InNbO3 (space group I41md) by r²SCAN → magnetic moment 0.00 μ_B/atom
TaSbS<sub>2</sub> (space group P-6m2) by r²SCAN → magnetic moment 0.00 μ_B/atom
silver cadmium iodide (Ag<sub>2</sub>CdI<sub>4</sub>) (space group I-42m) by r2SCAN+rVV10 → magnetic moment 0.00 μ_B/atom
TaMo2S6 (space group Cm) by r²SCAN → magnetic moment 0.00 μ_B/atom
Cs4BaI6 (space group I4/mmm) by r²SCAN → magnetic moment 0.00 μ_B/atom
LiMgAl2 (space group F-43m) by r²SCAN → magnetic moment 0.00 μ_B/atom
SrMg<sub>2</sub>Al<sub>2</sub> (space group I4/mmm) by GGA-PBEsol → magnetic moment 0.00 μ_B/atom
Tb<sub>2</sub>Mo<sub>2</sub>C<sub>3</sub> (space group C2/m) by r²SCAN (remark: 4f moments left out) → magnetic moment 0.00 μ_B/atom
NaCu<sub>4</sub>As<sub>2</sub> (space group R-3m) by r2SCAN+rVV10 → magnetic moment 0.00 μ_B/atom
Hf2BCl2 (space group P63/mmc) by r2SCAN+rVV10 → magnetic moment 0.00 μ_B/atom
CsKCdPb (space group P2<sub>1</sub>/m) by r²SCAN → magnetic moment 0.00 μ_B/atom
GaAl<sub>4</sub> (space group Cmcm) by r²SCAN → magnetic moment 0.00 μ_B/atom
sodium scandium tetrafluoride (NaScF<sub>4</sub>) (space group I4/mcm) by r²SCAN → magnetic moment 0.00 μ_B/atom
LaNi<sub>4</sub>Sn (space group P-6m2) by GGA-PBEsol → magnetic moment 0.00 μ_B/atom
LiBa<sub>2</sub>Mg<sub>2</sub>N<sub>3</sub> (space group P6<sub>3</sub>/mmc) by r²SCAN → magnetic moment 0.00 μ_B/atom
LiAgY2S4 (space group R-3m) by r²SCAN → magnetic moment 0.00 μ_B/atom